DFT results

PBEsol+DMFT run on FeZn [P4/mmm] finished: max. long-lived d moment (PM state) = 1.956 μ_B, maximum instantaneous local moment of a d shell = 2.365 μ_B
r2SCAN+rVV10 run on CoOsBaO6(11-20) slab [P312], 10.2 Å thick film (remark: doubtful: it includes the strain energy of another functional's geometry) finished: surface energy γ = 0.84 J m⁻²
rev-vdW-DF2 run on Hf4VC5 [R-3m], neutral V-on-Hf antisite (site 2 of 2), 30-atom cell finished: density of states within about 0.4 eV of the Fermi energy = 0.290 states/eV per atom
HLE17 run on LiP(0 1 0) slab [P21/c], 12.3 Å thick film finished: electron affinity = 5.10 eV
r2SCAN run on ZnCsAs [P63/mmc], neutral fluorine in an interstitial position, 24-atom supercell finished: computed energy separation between the highest filled and lowest empty states = 0.000 eV
HSE06 run on CaRuIrSi2 [I-4m2], (100) surface, 4.1 Å film finished: density of states within about 0.2 eV of the Fermi energy = 0.523 states/eV per atom
HISS run on TiO [P-62m], Ce substituting for Ti (6-fold site), 5.56% Ce (remark: doubtful: the average over energy may be far from the value at the Fermi level itself, and can even change the other way) finished: density of states within about 0.4 eV of the Fermi energy = 0.061 states/eV per atom
r2SCAN run on Ni5Pd2Pt2 [C2/m] finished: average volume per atom = 12.7 Å3/atom
SevenNet-l3i5 (machine-learned potential) run on Sn2HfSiO8 [Immm] finished: average volume per atom = 11.5 Å3/atom
HSE06 run on MnNaRb2O4(0 1 0) slab [P21/m], 5.9 Å thick film finished: net magnetic moment μ = 0.25 Bohr magnetons per atom
HSE06 run on Cu2Pt3 [P4/m], neutral copper on the platinum site (next to 4 Cu and 8 Pt), 30-atom supercell finished: density of states within about 0.4 eV of the Fermi energy = 0.543 states/eV per atom
r2SCAN run on RuCs2F2I2Br2 [Fmmm] (remark: doubtful) finished: electron effective mass = 5.87 m_0
HSE06 run on AsS2 [P21] (remark: doubtful: it includes the strain energy of another functional's geometry) finished: E_f = -0.09 eV per atom
r2SCAN run on AcOCl(1 0 0) slab [P4/nmm], 10.5 Å thick film finished: electron affinity = 1.03 eV
PBEsol run on SnGaNi [F-43m], indium-on-gallium substitution, 1/8 substitution finished: density of states within about 0.4 eV of the Fermi energy = 0.362 states/eV per atom
r2SCAN run on SnAu2SrSe4(0 1 0) slab [I222], 11.8 Å thick film finished: mean nearest-neighbour (NN) spacing = 2.546 angstrom, slab thickness between the outermost nuclei = 10.97 angstrom, minimum nearest-neighbour distance = 2.437 angstrom
HSE06 run on Ga2Rh2RuMn [Cm] finished: net magnetic moment μ = 0.74 Bohr magnetons per atom
PBEsol run on Cs4AsI [R-3m] finished: density of states within about 0.4 eV of the Fermi energy = 0.593 states/eV per atom
r2SCAN run on TiCoAl2 [P4/mmm] finished: unit cell dimension a = 2.811 angstrom, lattice constant c = 6.889 angstrom
optB86b-vdW run on cotunnite HfO2 [Pnma] finished: computed maximum gap around the Fermi energy = 3.407 eV, computed energy separation between the highest filled and lowest empty states = 3.407 eV [expt.: HfO2 (phase not stated): band gap = 5.8 eV]
LAK run on BiSnCs [P63mc] (remark: doubtful: it includes the strain energy of another functional's geometry) finished: E_f = -0.33 eV per atom
HSE06 run on YCa2O3 [C2/m] finished: average volume per atom = 13.7 Å3/atom
HSE06 run on ordered In0.5Ga0.5Te, zinc-on-indium substitution in a sheet, 1/9 substitution (remark: doubtful) finished: cell spin magnetic moment = 1 μ_B
r2SCAN run on In2Cu2Pd2TiZr [P-4m2], niobium-on-zirconium substitution, 1/4 substitution finished: density of states within about 0.4 eV of the Fermi energy = 0.402 states/eV per atom
HSE06 run on Sn2Ag2Au3(1 1 0) slab [C2/m], 7.6 Å thick film (remark: doubtful: the cells may differ in a second way, such as a distortion that only some of them made, so their differences needn't come from the stated change) finished: density of states within about 0.2 eV of the Fermi energy = 0.262 states/eV per atom
PBEsol run on WYN3 [R3c], selenium-on-nitrogen substitution, 1/24 substitution finished: cell spin magnetic moment = 0.920 μ_B, highest spin moment of any atom = 0.133 μ_B
PBEsol run on NbTiCAs [P-3m1] finished: E_f = -0.89 eV per atom
LDA run on B2 RuSi, calcium-on-ruthenium substitution, 1/16 substitution (remark: doubtful: it includes the strain energy of another functional's geometry) finished: substitution energy = 3.78 eV
r2SCAN run on CoNiAg14 [Cmmm] (remark: doubtful: it includes the strain energy of another functional's geometry) finished: formation energy referenced to the I4/mmm phases of NiAg7 and CoAg7 = 2.054 meV atom⁻¹
HSE06 run on Na2H4BO4Cl [P4/nmm] finished: computed VBM–CBM gap = 6.61 eV
LDA run on Ni4Rh3, (001) surface slab, thickness ≈ 12 Å, indexed as {100} in the underlying cubic cell, Ru substituted for the outermost Rh finished: net magnetic moment μ = 0.28 Bohr magnetons per atom
HSE06 run on BaMgO2 [P4/nmm], (100) surface, 7.8 Å film finished: computed VBM–CBM gap = 3.74 eV